We ran r2SCAN on tetragonal VBO4 (space group I-4) and found that its density is 2.48 g/cc, its energy above the lowest-energy combination of other phases is 17 meV/atom and its cohesive energy per atom is 6.19 eV per atom.
We ran r2SCAN on hexagonal Gd2CI (space group P63/mmc) and found that its density is 7.98 g/cc, its energy above the lowest-energy combination of other phases is -58 meV/atom, its cohesive energy per atom is 5.13 eV per atom and its N(EF) is 0.26 per eV per atom.
We ran r2SCAN+rVV10 on orthorhombic Pd5ZnAl2 (space group Pbam) and found that its density is 9.61 g/cc, its energy above the lowest-energy combination of other phases is 20 meV/atom, its cohesive energy per atom is 4.67 eV per atom and its N(EF) is 0.21 per eV per atom.
When hexagonal NaAg2Zn3 (space group P6/mmm) is calculated with r2SCAN, the density is 6.71 g/cc, the energy above the lowest-energy combination of other phases is 19 meV/atom, the cohesive energy per atom is 1.94 eV per atom and the N(EF) is 0.37 per eV per atom.
We ran r2SCAN on D019 Fe3Ga (space group P63/mmc) and found that its density is 8.07 g/cc, its energy above the lowest-energy combination of other phases is 38 meV/atom, its cohesive energy per atom is 4.30 eV per atom and its N(EF) is 0.49 per eV per atom.
When tetragonal SrInAlTe4 (space group P4/nbm) is calculated with r2SCAN, the density is 4.90 g/cc, the energy above the lowest-energy combination of other phases is -5 meV/atom and the cohesive energy per atom is 3.38 eV per atom.
We ran r2SCAN on Ca5Au2 (space group C2/c) and found that its density is 4.45 g/cc, its energy above the lowest-energy combination of other phases is -5 meV/atom, its cohesive energy per atom is 3.04 eV per atom and its N(EF) is 0.76 per eV per atom.
We ran r2SCAN on monoclinic Ga2Ge2O7 (space group C2/c) and found that its density is 4.98 g/cc, its energy above the lowest-energy combination of other phases is 36 meV/atom and its cohesive energy per atom is 4.93 eV per atom.